monoclinic BaAgBiS₃(100) surface (No. 11), slab thickness = 8.2 Å | HLE17 | electron affinity 5.54 eV
ordered Si$_{0.5}$Ge$_{0.1}$Sn$_{0.4}$ (I$\bar{4}$m2), substitutional B impurity at the Si site (site 3 of 3), 1 in 15 | GGA-PBEsol | substitution energy 1.13 eV
CrPt$_5$ (P4/mmm), (110) facet, 3.8 Å film | GGA-PBEsol | work function 5.65 eV
alpha-SrSiO3 (C2/c), Nb substituting for Si (site 2 of 2), 1 in 6 | HSE06 | lattice constant a 12.55 Å | lattice constant b 7.219 Å | lattice constant c 11.03 Å | mean distance from the doped site to its 4 nearest neighbours 1.910 Å | change in volume per atom 3.350 %
ScBi$_3$Se$_4$TeS (Cm) | r²SCAN+rVV10 | hole mass (harmonic mean over directions) 0.466 m_e | energy of mixing from Bi4Se4TeS and Sc4Se4TeS in the C2/m structure 3.010 meV/atom
V$_4$MoCr$_3$ (Pmmm) | r²SCAN | lattice constant a 2.945 Å | lattice constant b 4.182 Å | lattice constant c 8.257 Å
Sr2MgIn2 (P4/mbm), (100) surface, 7.9 Å film | PET-OMat-S (machine-learned potential) | surface energy 0.50 J/m2
ordered ZrSe$_{0.5}$Te$_{0.25}$S$_{1.25}$ (Cm) | r²SCAN+D3(BJ) | hole mass (harmonic mean over directions) 0.391 m_e | shear modulus (Hill average) 22.46 GPa | Young's modulus (Hill average) 54.78 GPa | energy of mixing from Zr2SeTe3 and Zr2SeS3 in the Pm structure 9.641 meV/atom | Poisson's ratio (Hill average) 0.219
ordered In$_{0.6}$Ga$_{0.4}$P$_{0.6}$Sb$_{0.4}$ (Cm), (010) facet, 8.4 Å film | HSE06 | calculated smallest direct gap 1.794 eV
Ti$_3$MoRh$_2$ (P$\bar{3}$m1), (10$\bar{1}$0) facet, 7.5 Å film | r²SCAN | mean distance to the nearest neighbour 2.484 Å | distance between the film's outermost nuclei 6.168 Å | shortest distance between two atoms 2.276 Å
RhAu$_2$Zn$_3$ (P4/mmm) | PET-OMat-S (machine-learned potential) | volume 15.4 Å³/atom
Sr2Pd2Ag (P4/mbm), (100) surface, 11.1 Å film | r²SCAN | mean distance to the nearest neighbour 2.850 Å | distance between the film's outermost nuclei 10.38 Å | shortest distance between two atoms 2.672 Å
Ti$_2$Nb$_2$In (C2/m) | GGA-PBEsol | elastic Debye temperature 320.7 K
BiAs$_5$Sb$_2$Se$_4$Te$_8$ (Pm) | r²SCAN+D3(BJ) (remark: doubtful: the cells may differ in a second way, such as a distortion that only some of them made, so their differences needn't come from the stated change) | energy of mixing from Bi3SbSe2Te4 and As3SbSe2Te4 in the R3m structure 15.18 meV/atom
BaI2 (P31m) | HSE06@PBE | calculated widest gap near the Fermi level 3.933 eV | calculated gap between filled and empty levels 3.933 eV
KAuS$_3$ (C2/c) | HISS | calculated widest gap near the Fermi level 3.220 eV | calculated gap between filled and empty levels 3.220 eV